First-principles data

Pt7Ni4 (space group P-1) | DFT (PBEsol) | formation energy: -0.05 eV/atom
AIS (AgInS2) (space group Amm2) | PET-OMAD-S (machine-learned potential) | formation energy: -0.34 eV/atom
Au1 Cs3 P1 Rb2 Sb1 (space group R3m) | hybrid DFT (HSE06) | formation energy: -0.42 eV/atom
Bi2 S2 Se1 (space group R3m) | RPA@r2SCAN (remark: doubtful: it includes the strain energy of another functional's geometry) | formation energy: -0.45 eV/atom
Co1 Ga4 Ir1 Sc2 (space group Amm2) | DFT (r2SCAN) | formation energy: -0.66 eV/atom
O10 Sr4 Zr3 (space group I4/mmm) | DFT (r2SCAN) | formation energy: -3.53 eV/atom
As1 B3 In1 Sb3 (space group Pmm2) | PET-MAD-S 1.6 (machine-learned potential) | formation energy: 0.28 eV/atom
Au4 Cd1 Ni1 (space group P4/mmm) | DFT (LDA) | formation energy: -0.04 eV/atom